DFT results

B2GP-PLYP-D3(BJ)//ωB97X-D3(BJ) predicts that the gas-phase dissociative electron attachment e⁻ + SbCl2(NHMe) → SbCl(NHMe)⁻ + Cl (remark: not checked against measurements) has a thermochemical threshold energy at 0 K of 2.00 eV.

CCSD(T)//ωB97X-D3(BJ) gives the gas-phase dissociative ionization e⁻ + MeOH → CH3⁺ + OH + 2 e⁻ (parent molecule: methanol) a thermochemical threshold energy at 0 K of 13.67 eV.

PBE0-D3(BJ)//ωB97X-D3(BJ) predicts that the gas-phase ion-pair formation e⁻ + InMe3(C2H4) → InMe3⁻ + C2H4⁺ + e⁻ (remark: not checked against measurements) has a thermochemical threshold energy at 0 K of 10.24 eV.

r2SCAN-D4//ωB97X-D3(BJ) predicts that the gas-phase dissociative electron attachment e⁻ + InMe2(NiPr2) → InMe2 + NiPr2⁻ (remark: not checked against measurements) has a thermochemical threshold energy at 0 K of 1.72 eV.

CCSD(T)//ωB97X-D3(BJ) predicts that the gas-phase dissociative electron attachment e⁻ + SnH2(SiH3) → SnH(SiH3) + H⁻ (remark: not checked against measurements) has a thermochemical threshold energy at 0 K of 1.41 eV.

ωB97M-V//ωB97X-D3(BJ) gives the gas-phase electron-impact dissociative ionization CF2ClCF2Cl + e⁻ → Cl⁺ + CF2ClCF2 + 2e⁻ (parent molecule: 1,2-dichlorotetrafluoroethane) a thermochemical threshold energy at 0 K of 16.60 eV.

B2GP-PLYP-D3(BJ)//ωB97X-D3(BJ) gives gas-phase SH⁺ formation via e⁻ + SiCl3(SH) → SiCl3 + SH⁺ + 2e⁻ (remark: not checked against measurements) a thermochemical threshold energy at 0 K of 14.03 eV.

r2SCAN-D4//ωB97X-D3(BJ) predicts that the gas-phase dissociative electron attachment e⁻ + Si(NEt2)(OMe)3 → Si(NEt2)(OMe)2⁻ + OCH3 (remark: not checked against measurements) has a thermochemical threshold energy at 0 K of 3.74 eV.

B2GP-PLYP-D3(BJ)//ωB97X-D3(BJ) predicts that the gas-phase dissociative ionization e⁻ + MoMe6 → MoMe5 + CH3⁺ + 2 e⁻ (remark: not checked against measurements) has a thermochemical threshold energy at 0 K of 10.82 eV.

B2GP-PLYP-D3(BJ)//ωB97X-D3(BJ) predicts that the gas-phase dissociative electron attachment e⁻ + Co(NH2)(chd) → Co(chd) + NH2⁻ (chd: 1,3-cyclohexadiene) (remark: not checked against measurements; a ground state's spin is unsure; spin-contaminated) has a thermochemical threshold energy at 0 K of 2.88 eV.

B2GP-PLYP-D3(BJ)//ωB97X-D3(BJ) gives the gas-phase ion-pair formation e⁻ + tBuCHO → (CH3)2CCHO⁺ + CH3⁻ + e⁻ (parent molecule: 2,2-dimethylpropanal) (remark: not checked against measurements) a thermochemical threshold energy at 0 K of 11.34 eV.

PBE0-D3(BJ)//ωB97X-D3(BJ) gives the gas-phase dissociative electron attachment e⁻ + TiCl2(NEtMe) → TiCl(NEtMe) + Cl⁻ (remark: not checked against measurements) a thermochemical threshold energy at 0 K of 1.29 eV.

r2SCAN-D4//ωB97X-D3(BJ) predicts that the gas-phase dissociative electron attachment e⁻ + AlMe(SiMe3) → AlMe + SiMe3⁻ (remark: not checked against measurements) has a thermochemical threshold energy at 0 K of 0.87 eV.

ωB97M-V//ωB97X-D3(BJ) predicts that the gas-phase electron-impact dissociative ionization CF2Cl + e⁻ → F⁺ + CFCl + 2e⁻ (remark: not checked against measurements) has a thermochemical threshold energy at 0 K of 21.34 eV.

PBE0-D3(BJ)//ωB97X-D3(BJ) predicts that the reaction Mo(CO)4(PF3)(g) + e⁻ → Mo(CO)4(g) + PF3⁻(g) (remark: not checked against measurements) has a thermochemical threshold energy at 0 K of 1.76 eV.

PBE0-D3(BJ)//ωB97X-D3(BJ) gives the gas-phase dissociative ionization e⁻ + GaHMeCl → GaHCl + CH3⁺ + 2 e⁻ (remark: not checked against measurements) a thermochemical threshold energy at 0 K of 13.09 eV.

PBE0-D3(BJ)//ωB97X-D3(BJ) predicts that the gas-phase dissociative ionization e⁻ + FeCpCl → FeCl⁺ + Cp + 2 e⁻ (remark: not checked against measurements) has a thermochemical threshold energy at 0 K of 11.69 eV.

B2GP-PLYP-D3(BJ)//ωB97X-D3(BJ) gives the dissociation of an isolated WF(NH2) molecule into W(NH2) and F⁻ upon capture of a free electron (remark: not checked against measurements; a ground state's spin is unsure) a thermochemical threshold energy at 0 K of 2.78 eV.

B2GP-PLYP-D3(BJ)//ωB97X-D3(BJ) predicts that the gas-phase ion-pair formation e⁻ + Zn(NMe2) → Zn⁺ + NMe2⁻ + e⁻ (remark: not checked against measurements) has a thermochemical threshold energy at 0 K of 9.25 eV.

B2GP-PLYP-D3(BJ)//ωB97X-D3(BJ) predicts that the gas-phase ion-pair formation e⁻ + SiCpF → SiF⁺ + Cp⁻ + e⁻ (remark: not checked against measurements) has a thermochemical threshold energy at 0 K of 8.81 eV.

CCSD(T)//ωB97X-D3(BJ) gives the gas-phase dissociative ionization e⁻ + HfEt → Hf⁺ + C2H5 + 2 e⁻ (remark: not checked against measurements; an atom's spin-orbit lowering may be too small) a thermochemical threshold energy at 0 K of 9.18 eV.

B2GP-PLYP-D3(BJ)//ωB97X-D3(BJ) gives the gas-phase dissociative ionization e⁻ + Sn(OEt) → Sn⁺ + OEt + 2 e⁻ (remark: not checked against measurements; a structure keeps a stray imaginary mode) a thermochemical threshold energy at 0 K of 10.27 eV.

ωB97M-V//ωB97X-D3(BJ) gives the gas-phase ion-pair formation e⁻ + ZnMe(OEt) → ZnMe⁻ + OEt⁺ (rearranged) + e⁻ (remark: not checked against measurements) a thermochemical threshold energy at 0 K of 9.14 eV.

B2GP-PLYP-D3(BJ)//ωB97X-D3(BJ) gives the gas-phase dissociative ionization e⁻ + BCl2(dmp) → BCl(dmp)⁺ + Cl + 2 e⁻ (dmp: 3-dimethylaminopropyl) (remark: not checked against measurements) a thermochemical threshold energy at 0 K of 9.55 eV.

CCSD(T)//ωB97X-D3(BJ) predicts that the dissociation of an isolated MoH2Cl3 molecule into MoH2Cl2 and Cl⁻ upon capture of a free electron (remark: not checked against measurements) has a thermochemical threshold energy at 0 K of -0.22 eV.

ωB97M-V//ωB97X-D3(BJ) gives the gas-phase dissociative electron attachment e⁻ + SiH2(SMe2) → SiH2⁻ + Me2S (remark: not checked against measurements) a thermochemical threshold energy at 0 K of 0.11 eV.

PBE0-D3(BJ)//ωB97X-D3(BJ) gives the gas-phase dissociative ionization e⁻ + Ru(Me-amd)2(CO)2 → Ru(Me-amd)(CO)2⁺ + Me-amd + 2 e⁻ (Me-amd: N,N'-dimethylacetamidinato) (remark: not checked against measurements; a ground state's spin is unsure) a thermochemical threshold energy at 0 K of 10.03 eV.

B2GP-PLYP-D3(BJ)//ωB97X-D3(BJ) predicts that S-atom loss on electron ionization of gaseous TeS2 (products: TeS⁺ + S + 2 e⁻) (remark: not checked against measurements) has a thermochemical threshold energy at 0 K of 11.13 eV.

r2SCAN-D4//ωB97X-D3(BJ) predicts that the electron-induced dipolar dissociation of gaseous GaOF into F⁻ and GaO⁺ (remark: not checked against measurements) has a thermochemical threshold energy at 0 K of 11.31 eV.

r2SCAN-D4//ωB97X-D3(BJ) predicts that the dissociation of an isolated ReOF molecule into ReO and F⁻ upon capture of a free electron (remark: not checked against measurements; a ground state's spin is unsure; lacks the spin-orbit correction) has a thermochemical threshold energy at 0 K of 2.84 eV.

B2GP-PLYP-D3(BJ)//ωB97X-D3(BJ) predicts that the gas-phase dissociative ionization e⁻ + C3F6 → CF3CFCF + F⁺ + 2 e⁻ (parent molecule: hexafluoropropene) (remark: this method's mean absolute error is over its lab check's limit) has a thermochemical threshold energy at 0 K of 22.73 eV.

r2SCAN-D4//ωB97X-D3(BJ) gives the gas-phase dissociative ionization e⁻ + MnMe(CO)3 → MnMe(CO)2 + CO⁺ + 2 e⁻ (remark: not checked against measurements; a ground state's spin is unsure) a thermochemical threshold energy at 0 K of 15.53 eV.